Calculated properties

ScAu2Al2 (space group I4/mmm) | DFT (r2SCAN) | reflectance at a wavelength of 450 nm: 56 % | reflectance at a wavelength of 550 nm: 54 % | reflectance at a wavelength of 633 nm: 54 % | reflectance at a wavelength of 650 nm: 54 %
Ga4In3AuBa2 (space group P-4m2, tetragonal) | DFT (r2SCAN) | reflectance at a wavelength of 450 nm: 56 % | reflectance at a wavelength of 550 nm: 59 % | reflectance at a wavelength of 633 nm: 59 % | reflectance at a wavelength of 650 nm: 59 %
RhFe2 (space group P4/mmm, tetragonal) | DFT (r2SCAN) | reflectance at a wavelength of 450 nm: 60 % | reflectance at a wavelength of 550 nm: 58 % | reflectance at a wavelength of 633 nm: 54 % | reflectance at a wavelength of 650 nm: 53 %
AlNiFe2 (space group F-43m, cubic) | DFT (r2SCAN) | reflectance at a wavelength of 450 nm: 60 % | reflectance at a wavelength of 550 nm: 51 % | reflectance at a wavelength of 633 nm: 56 % | reflectance at a wavelength of 650 nm: 56 %
AuRh2Ba5 (space group I4/mcm, tetragonal) | DFT (r2SCAN) | reflectance at a wavelength of 450 nm: 53 % | reflectance at a wavelength of 550 nm: 51 % | reflectance at a wavelength of 633 nm: 53 % | reflectance at a wavelength of 650 nm: 53 %
Ga2PdCa2 (space group C2/m, monoclinic) | DFT (r2SCAN) | reflectance at a wavelength of 450 nm: 57 % | reflectance at a wavelength of 550 nm: 58 % | reflectance at a wavelength of 633 nm: 62 % | reflectance at a wavelength of 650 nm: 62 %
RhZn2In (space group I-4m2) | DFT (r2SCAN) | reflectance at a wavelength of 450 nm: 48 % | reflectance at a wavelength of 550 nm: 47 % | reflectance at a wavelength of 633 nm: 47 % | reflectance at a wavelength of 650 nm: 47 %
Co2RhAl8 (space group Immm) | DFT (r2SCAN) | reflectance at a wavelength of 450 nm: 51 % | reflectance at a wavelength of 550 nm: 48 % | reflectance at a wavelength of 633 nm: 47 % | reflectance at a wavelength of 650 nm: 47 %
Pd6Y2Si (space group Fm-3m, cubic) | DFT (r2SCAN) | reflectance at a wavelength of 450 nm: 52 % | reflectance at a wavelength of 550 nm: 50 % | reflectance at a wavelength of 633 nm: 48 % | reflectance at a wavelength of 650 nm: 47 %
Sn3Te2S (space group C2/c, monoclinic) | r2SCAN+rVV10 | reflectance at a wavelength of 450 nm: 67 % | reflectance at a wavelength of 550 nm: 67 % | reflectance at a wavelength of 633 nm: 64 % | reflectance at a wavelength of 650 nm: 64 %
Sr3Au4Bi2 (space group C2/m) | r2SCAN+rVV10 | reflectance at a wavelength of 450 nm: 52 % | reflectance at a wavelength of 550 nm: 54 % | reflectance at a wavelength of 633 nm: 48 % | reflectance at a wavelength of 650 nm: 47 %
MoGeSi (space group P4/nmm) | DFT (r2SCAN) | reflectance at a wavelength of 450 nm: 51 % | reflectance at a wavelength of 550 nm: 48 % | reflectance at a wavelength of 633 nm: 45 % | reflectance at a wavelength of 650 nm: 45 %